Simulation summary

1. 2×1-reconstructed Si(001), otherwise H-terminated, reaction SiH3* + H* → SiH2* + H2(g) (elimination from an adsorbed fragment; the group's H leaves with the other site's H) at the two atoms of one dimer (Si-SiH3 and Si-H), 2.36 nm² surface cell: r²SCAN+rVV10 (remark: the path's product lies well above the lowest) ZPE contribution to the reaction energy, taken to the separated products -0.20 eV